Computed values

formula, space group, functional, result
TlGa2F9, P321, r2SCAN, Tl 6s PDOS per atom integrated over occupied states 0.6; Tl 6s-band center vs. VBM (occupied states) -4.50 eV; Tl 6p PDOS per atom integrated over occupied states 0.5; Tl 6p-band center vs. VBM (occupied states) -2.30 eV; Ga 4s PDOS per atom integrated over occupied states 0.4; Ga 4s-band center vs. VBM (occupied states) -4.97 eV
GeNbSc, "P4/nmm, tetragonal", r2SCAN, Sc 3d PDOS per atom integrated over occupied states 1.8; occupied Sc 3d band centre relative to EF -1.72 eV; Nb 4d PDOS per atom integrated over occupied states 4.3; occupied Nb 4d band centre relative to EF -2.11 eV; Ge 4s PDOS per atom integrated over occupied states 1.4; occupied Ge 4s band centre relative to EF -8.96 eV
AgAl6Ga3, "Cmc2_1, orthorhombic", r2SCAN, Al 3p PDOS per atom integrated over occupied states 2.0; occupied Al 3p band centre relative to EF -4.20 eV
AsS5Sc7, "Cmcm, orthorhombic", r2SCAN, S 3p PDOS per atom integrated over occupied states 4.7; occupied S 3p band centre relative to EF -5.54 eV